Simulation summary

formula & symmetry & functional & result \\
\hline
Ta$_{6}$C$_{3}$N & #146 & r2SCAN & average QTAIM charge of Ta 1.33 e; average QTAIM charge of C -2.04 e; average QTAIM charge of N -1.84 e \\
Cs$_{2}$SrN$_{12}$ & #63 & r2SCAN & average QTAIM charge of Cs 0.90 e; average QTAIM charge of Sr 1.68 e; average QTAIM charge of N -0.29 e \\